Within PBEsol, the band of the bend of OH bonded to Al and Si (one mode per cell) at the reacting site after the step O-SiMe3* + AlMe2(OiPr) → O-AlMe(OiPr)* + SiMe4 (earlier: SiMe3(NMe2) binds at O-H and loses NMe2 as HNMe2) on (101) surface of α-cristobalite SiO₂ with 4.9 Q³ silanols/nm² (1.6 nm² supercell) (remark: not checked against measurements; the product may have lower forms) is found to have an infrared intensity I_⊥ (per cell, field perpendicular to the surface plane) of 91 km/mol.
The band of the bend of SiH bonded to three Si (2 modes per cell) at the reacting site before the step Si-H* + Si(nPr)(OMe)3 → Si-Si(nPr)(OMe)2* + MeOH on Si(100)-(2×1) with the dangling bond of each dimer atom saturated by H (1.2 nm² supercell) was studied in r2SCAN+rVV10 (remark: not checked against measurements), where its infrared intensity I_⊥ (per cell, field perpendicular to the surface plane) equals 0.2 km/mol.